Simulation summary

BaPbF6 (barium hexafluoroplumbate) [R-3], (11-20) face, thickness t = 3.7 Å
functional: PBEsol+D3(BJ)
VBM depth below vacuum: 8.84 eV

wurtzite lithium bromide, (10-10) face, thickness t = 10.7 Å
functional: DFT (LDA)
VBM depth below vacuum: 7.48 eV

La2ZnPtO6 [P21/c], (010) surface, 8.6 Å film
functional: DFT-HSE06
VBM depth below vacuum: 6.16 eV

Rb2KAs [P63/mmc], (0001) face, thickness t = 10.7 Å
functional: DFT-HSE06
VBM depth below vacuum: 2.12 eV

In2S3 [Pbam], sheet, 1 layer
functional: HISS
VBM depth below vacuum: 7.43 eV

As2O3 (arsenic trioxide), Ge_{As} center (site 2 of 2) in a sheet, 1/8 substitution
functional: WC
VBM depth below vacuum: 5.47 eV

perovskite yttrium scandate, (001) face, thickness t = 5.4 Å
functional: HSE12
VBM depth below vacuum: 7.01 eV

YFBr2, V_{Y} (q = 0) center in a sheet, simulation box of 36 atoms
functional: DFT-r2SCAN
VBM depth below vacuum: 7.04 eV

YWN3 [C2/m], (010) face, thickness t = 7.1 Å
functional: DFT-HSE06
VBM depth below vacuum: 5.26 eV

HfSn2S3Se3, Sn_{S} (q = 0) center (next to 3 Sn) in a sheet, simulation box of 27 atoms
functional: DFT-HSE06
remark: doubtful
VBM depth below vacuum: 5.86 eV

PtTe2 (platinum ditelluride) [C2/m], 2D sheet, N = 2 layers
functional: r2SCAN+D3(BJ)
VBM depth below vacuum: 4.54 eV

CdSn2I6 [C2/m], 2D sheet, N = 2 layers
functional: HSE12s
VBM depth below vacuum: 6.18 eV

KLiS [P4/nmm], (100) face, thickness t = 12.8 Å
functional: r2SCAN+rVV10
VBM depth below vacuum: 4.27 eV

Mg3SSe2 [Immm], (100) surface, 3.8 Å film
functional: DFT (LDA)
VBM depth below vacuum: 5.74 eV

CoSb2O6 [P-31m], (10-11) surface, 9.4 Å film
functional: DFT-r2SCAN
remark: not the ground state
VBM depth below vacuum: 6.47 eV

CuIrS2 [R-3m], (11-20) face, thickness t = 7.1 Å
functional: r2SCAN+SOC
VBM depth below vacuum: 5.30 eV

Li2BrI [Cm], (010) face, thickness t = 6.5 Å
functional: HISS
VBM depth below vacuum: 7.52 eV

Lu2S2Te [Immm], (010) face, thickness t = 7.8 Å
functional: SG4
VBM depth below vacuum: 5.30 eV

Mo2S2SeTe [Pm], sheet, 1 layer
functional: rVV10
remark: doubtful
VBM depth below vacuum: 5.22 eV

Te2As2Se, sheet
functional: vdW-DF3-opt2
VBM depth below vacuum: 5.15 eV

Sn3Ge4 [C2/m], (100) face, H-terminated 14.1 Å slab
functional: DFT-r2SCAN
VBM depth below vacuum: 4.42 eV

CsThS2F [P21/m], (010) surface, 8.4 Å film
functional: v2-sregTM
VBM depth below vacuum: 4.73 eV

FrNa2Bi, (010)-oriented film, ~8 Å thick, indexed on the ordered crystal's axes, outermost Na replaced by K
functional: TASK
VBM depth below vacuum: 1.20 eV

Ba2CaRuO6 [Fm-3m], (110) face, thickness t = 5.9 Å
functional: vdW-DF2
remark: not the ground state
VBM depth below vacuum: 3.83 eV

Rb2PdSSe [Imm2], (100) face, thickness t = 3.7 Å
functional: DFT-r2SCAN
VBM depth below vacuum: 3.70 eV

Sr2Pb [Pnma], (001) face, thickness t = 10.1 Å
functional: HISS
VBM depth below vacuum: 2.69 eV

SrBiO3, (11-20)-oriented film, ~12 Å thick, indexed on the ordered crystal's axes, outermost O replaced by S
functional: DFT-PBEsol
VBM depth below vacuum: 6.31 eV

Mo3S5Te [Cm], 2D sheet, N = 2 layers
functional: HISS
remark: doubtful
VBM depth below vacuum: 4.98 eV

Tl2PtCl4Br2 [I4/mmm], (101) face, thickness t = 5.7 Å
functional: HISS
VBM depth below vacuum: 7.84 eV

LuMoO4Cl [P-1], (010) face, thickness t = 11.9 Å
functional: DFT (LDA)
VBM depth below vacuum: 8.23 eV

Ag2AlBSe4 [I-4], (100) surface, 5.8 Å film
functional: HSE03
VBM depth below vacuum: 6.31 eV

SnS (tin monosulfide) [P212121], (001) face, thickness t = 19.4 Å
functional: MS0
remark: doubtful: the cells may differ in a second way, such as a distortion that only some of them made, so their differences needn't come from the stated change
VBM depth below vacuum: 4.37 eV
observed: SnS (Pnma): ionisation energy 4.71 eV (single crystal, 300 K, XPS)